First-principles data

We ran HISS on the v_P (q = 0) defect (4-fold site) in Y2Cu2P3 (No. 2) (28-atom supercell) and found that its density of states within about 0.4 eV of the Fermi level is 0.117 states/eV per atom.

We ran OFR2 on YScPd2 (No. 225) and found that its density of states within about 0.4 eV of the Fermi level is 0.665 states/eV per atom.

When the Sc_Y defect (next to 4 Au and 4 Ga) in Y3Au2Ga (No. 123) (substitution level 1/12) is calculated with DFT-HSE06, the density of states within about 0.4 eV of the Fermi level is 0.455 states/eV per atom.

When the Al_Ge defect in W3MoGe2Si6 (No. 12) (25% Al doping) is calculated with DFT-PBEsol, the density of states within about 0.4 eV of the Fermi level is 0.203 states/eV per atom.

We ran DFT-HSE06 on Ge substituting for Ga (8-fold site) in MgCo4Ga3 (R-3m) (1 in 12) and found that its density of states within about 0.4 eV of the Fermi level is 0.168 states/eV per atom.

When the Cl_N defect (site 2 of 7) in HfZr5TiN7 (No. 8) (substitution level 1/21) is calculated with DFT-HSE06, the density of states within about 0.4 eV of the Fermi level is 0.298 states/eV per atom.

We ran DFT-r2SCAN on the Cu_Pt (q = 0) defect in PtPd6Cu (No. 123) (32-atom supercell) and found that its density of states within about 0.4 eV of the Fermi level is 1.330 states/eV per atom.

When the Sn_Ti defect (14-fold site) in Ti6In2N (No. 123) (4.17% Sn doping) is calculated with DFT-HSE06, the density of states within about 0.4 eV of the Fermi level is 0.764 states/eV per atom.